crystal  space group  case  method  remark  formation enthalpy [eV]
CaAgCu$_4$  F$\bar{4}$3m  neutral Cu-site vacancy (VCu), 24-atom cell, chemical potentials of the pure elements  DFT (PBEsol)  -  0.90
Mg3Zn4O7  Imm2  neutral Zn vacancy (site 1 of 2), 28-atom cell, from the pure elements  r2SCAN meta-GGA  -  6.41
In4NP2As  Pm  neutral In vacancy (site 1 of 4), 32-atom cell, from the pure elements  DFT-LDA  doubtful: it includes the strain energy of another functional's geometry  3.17
TiRuSi  Pnma  neutral Li interstitial (Li$_{i}$), 24-atom cell, chemical potentials of the pure elements  r2SCAN meta-GGA  -  2.34